Calculated properties

compound	space group	system	method	remark	result
gas-phase reaction Al(CH2CHCH2)(N(CH3)2)2 → Al(CH2CHCH2)(N(CH3)2) + N(CH3)2	-	-	a collision-limit estimate on PBE0-D3(BJ) with Lindemann falloff	not checked against measurements	upper bound on the rate constant as log10(k/s⁻¹), 300 °C, 100 Pa N2 -12.9
(111) surface of TiN with a full oxygen overlayer where the next nitrogen layer would lie and hydrogen on every third oxygen atom	-	Cl atom (in Cl3Hf; bonded to Hf; one of 3 alike) of the adsorbed product of the step O-H* + HfCl4 → O-HfCl3* + HCl, surface coverage 1.08 nm⁻²	r2SCAN on r2SCAN+rVV10 geometries	an idealized termination; the product may have lower forms	Bader charge on Cl in the ground state -0.61 e; final-state Bader charge of Cl, including the core-hole charge 0.06 e; Bader electrons gained by the adsorbate upon core-hole creation (overestimates the charge transfer) 0.42; range (max − min) of Cl 2p3/2 shifts over like atoms in the initial-state approximation 0.23 eV
gaseous SnH3(SMe)	-	name: trihydrido(methanethiolato)tin	binary-encounter-Bethe (BEB) theory on Hartree-Fock orbitals with an ωB97M-V threshold	not checked against measurements	total electron-impact ionization cross section at the peak 11.9 Å²; electron energy E_max at peak ionization cross section 61 eV
gaseous ZrCl4(C2H4)	-	name: tetrachloro(ethylene)zirconium	ωB97X-D3(BJ)	-	largest ∠Cl–Zr–Cl 118 degrees
aqueous conversion of [Ce(C4H4O6)(H2O)6]²⁺ (square antiprismatic, singlet, ligand bound by 1 alcohol O and 1 carboxyl O, protonated at alcohol O and carboxyl O) to [Ce(C4H4O6)(H2O)6]²⁺ (capped square antiprismatic, singlet, ligand bound by 1 alcohol O, 1 alcohol OH and 1 carboxyl O, protonated at carboxyl O and coordinated alcohol O)	-	ligand, in any protonation state: L-tartrate	LC-ωPBE-D3(BJ)/SMD//B3LYP-D4 with no outer waters	not checked against measurements	standard ΔG at 25 °C 11.9 kJ mol⁻¹
reaction Ir(acac)2* + H* → Ir(acac)* + Hacac* on Si-terminated IrSi(011) (axes b < a < c)	-	Hacac: acetylacetone (enol), acac: acetylacetonate	harmonic transition-state theory on RPBE//rev-vdW-DF2	a much lower path may exist; only an estimate, as no saddle converged	log10 k_fwd (s⁻¹ per site, unit coverages) at 200 °C -5.7; log10 k_fwd (s⁻¹ per site, unit coverages) at 300 °C -2.7; log10 k_fwd (s⁻¹ per site, unit coverages) at 400 °C -0.5; base-10 logarithm of the per-site reverse rate constant in s⁻¹ at 300 °C and unit coverages 0.3
wurtzite GaN with Fe on 8.33% of the cation sites	-	stress-free, one quasi-random Ga44Fe4N48 cell	DFT (PBEsol)	not checked against measurements	cell length a 3.185 Å; c lattice parameter 5.186 Å
nonpolar orthorhombic Pbcn Hf0.5Zr0.5O2 co-doped with 6.25% Gd on the cation sublattice and 3.12% F on the anion sublattice	-	unstressed, disorder represented by a single Hf15Zr15Gd2O62F2 quasirandom cell	HSE06 on r2SCAN+rVV10 geometries	not checked against measurements; 4f levels left out	computed band-gap energy (counting any defect levels) 6.3 eV
wurtzite gallium nitride	P63mc, no. 186	V_Ga-V_N, spin magnetic moments of 1 and 0 μB in charge states -1 and -2, respectively	HISS + one-dimensional multiphonon theory with HSE06 coupling	from an extrapolated curve; other routes probably dominate; such values missed their lab check badly, and real capture can be far faster	hole-capture cross section of the -2 charge state at 300 K, direct multiphonon process 4.9e-21 cm²
nickel	Fm-3m, no. 225	Mg solute substituting for Ni at the edge dislocation with Burgers vector 1/2⟨110⟩, b = 1/2⟨110⟩, ξ ∥ ⟨112⟩, (111) glide plane, defect repeated periodically every 8.7 Å along the line	RPBE	-	d_NN(Mg) at the dislocation core 2.5 Å; q_Löwdin(Mg) at the dislocation core 1.03 e; local magnetic moment of Mg at the dislocation core (Hirshfeld partitioning) 0.05 μ_B; separation between the most favourable binding site and the centre of the dislocation core 2.9 Å; ΔV/V (Voronoi) of its most favorable site in the clean core 6.3 %
thermal ALD of Ru on Ru(0001) from Ru(MeCp)2, then H2O	-	doses: 10 Pa for 2 s then 100 Pa for 10 s, with 5 s purges	a mean-field microkinetic model on r2SCAN+rVV10//rev-vdW-DF2 (worse than guessing on published processes)	this model missed its lab check; the model has no sink for the precursor's carbon, so any that stays limits growth; no growth of Ru, with solid C favoured; that may be false, as this functional puts deposition too far uphill	net Ru growth per cycle at 100 °C 0.00 atoms/nm²; net Ru growth per cycle at 200 °C 0.00 atoms/nm²; net Ru growth per cycle at 300 °C 0.00 atoms/nm²
Zn4SeS3	P-43m	Sb on Se's site, an ordered alloy	DD-RSH-CAM	this method missed its lab check	(1+/0) charge transition level above the VBM 1.05 eV; (1+/0) charge transition level below the CBM 2.64 eV; (0/1-) charge transition level above the VBM 1.75 eV; (0/1-) charge transition level below the CBM 1.94 eV